Simulation summary

Formula; Space group; Functional; Superconducting temperature by isotropic Eliashberg theory [K]
Th3Si4; P-4m2, No. 115; isotropic Eliashberg theory in PBEsol; 2.1